1. MgHgIn4S8 (F-43m): LDA calculated bandgap 0.70 eV
2. AlPb2TaO6 (Pmm2): mBJ (remark: doubtful) effective mass of electrons 0.55 m₀
3. InCu2 (P-3m1): r²SCAN volume 15.7 Å^3/atom
4. TiSi2O6 (C222, No. 21), biaxially strained by +0.75% in the (001) plane: GGA-PBE (remark: doubtful) effective mass of electrons 3.20 m₀
5. ordered CdS0.8Se0.2 (I-4m2, No. 119): GGA-PBEsol volume 25.5 Å^3/atom
6. CoPtPdZn (Pmm2), +2% biaxial strain in the (100) plane: GGA-PBEsol (remark: doubtful: it includes the strain energy of another functional's geometry) strain energy per atom 28.71 meV/atom
7. ordered Hf0.5Ti0.5S2 (P-4m2, No. 115): GGA-PBE theoretical density 5.037 g/cc, average nearest-neighbor distance ⟨dNN⟩ 2.480 Å, a 4.306 Å, lattice constant c 6.304 Å, average S-site bond length (2 nearest neighbors) 2.480 Å
8. ordered Ge0.5Sn0.5O (P21/m, No. 11): rev-vdW-DF2 volume 16.4 Å^3/atom
9. Pb3Si (P3m1, No. 156): GGA-PBE (remark: without LO-TO splitting) highest-frequency Γ mode without LO–TO splitting 245 cm^-1
10. Li2TmNiO4 (P3121, No. 152): PBE+U a 5.149 Å, lattice constant c 12.14 Å
11. TiTaRu2 (P2/m, No. 10): r²SCAN+rVV10 volume 15.5 Å^3/atom
12. TiAl (Cmcm, No. 63), at the lattice parameters of HfAl: GGA-PBE DOS within ~0.2 eV of EF 0.906 states/eV per atom, mean Fermi speed 3.110 10⁵ m/s